DFT results

Task: estimate the PBEsol result for the (110) surface plane of Fe2 Ge1 Mn1 (F$\bar{4}$3m) (4.0 Å film).
Answer: net spin moment 1.90 μ_B/atom

Q: What does vdW-DF-C09 give for Mo1 Se6 V1 W1 (Cm)?
A: The net spin moment is 0.08 μ_B/atom.

Task: estimate the r2SCAN result for the (100) surface plane of As1 Fe1 O4 (Pmn2$_1$) (11.6 Å film) (remark: not the ground state).
Answer: net spin moment 0.83 μ_B/atom

Q: What does HSE06 give for the (110) surface plane of Co1 O5 Sr1 Te1 (C2/c) (10.4 Å film)?
A: The net spin moment is 0.38 μ_B/atom.